Calculations on RhPtNi2 in I-4m2 with PBEsol+SOC yield a density of states within about 0.2 eV of the Fermi level of 1.743 states/eV per atom, a largest spin moment on one atom of 0.512 μB and a largest orbital moment on one atom, in size of 0.030 μB.